DFT results

r²SCAN run on hexagonal EuCdSi in P6₃/mmc, No. 194 finished: magnetic moment = 2.33 μB per atom
r²SCAN run on Cs2LiAlF6 in Fm-3m finished: magnetic moment = 0.00 μB per atom